Task: estimate the r2SCAN+rVV10 result for GeSi3C4 (P63mc).
Answer: formation energy per atom -0.15 eV/atom

Task: estimate the r2SCAN result for KBa3CuTe4 (R3m).
Answer: formation energy per atom -1.60 eV/atom